DFT results

Cu$_{2}$In$_{2}$MgS$_{5}$ [C222$_{1}$, #20] by r2SCAN → shear modulus of elasticity 25 GPa, Young's modulus 68 GPa
As$_{3}$Ni$_{4}$Sn [Imm2, #44] by G0W0 from r²SCAN → hot-electron lifetime at 2 eV (G0W0) 6.7 fs, mean free path for inelastic scattering of 2 eV electrons at the G0W0 level 4.5 nm, mean free path for inelastic scattering of 5 eV electrons at the G0W0 level 2.11 nm, G0W0 hole lifetime at 2 eV 5.6 fs, G0W0 hole inelastic mean free path at 2 eV 0.5 nm